When gaseous MoO2I⁺ (singlet, cation of: iododioxomolybdenum) is calculated with ωB97X-D3(BJ), the ZPE is 0.205 eV.

We ran ωB97X-D3(BJ) on gaseous SnH3I (name: trihydridoiodotin) and found that its ZPE is 0.581 eV, its lowest harmonic vibrational wavenumber is 228 cm-1 and its highest vibrational frequency in the harmonic approximation is 2012 cm-1.